Simulation summary

HSE06 run on near-interface oxygen vacancy in a-ZrO₂/a-Al₂O₃, 3.0 Å deep in the a-Al₂O₃ layer measured from interface 1, bonded to 3 Al (remark: one site in one model; a metastable level; this method missed its lab check; includes rebonding) finished: ε_vert(0→+1) − E_VBM(a-ZrO₂) = 2.21 eV, E_rel (q: 0 → +1, after the vertical transition) = 1.68 eV, ΔQ between the relaxed geometries of charge states +1 and 0 = 6.8 amu^½ Å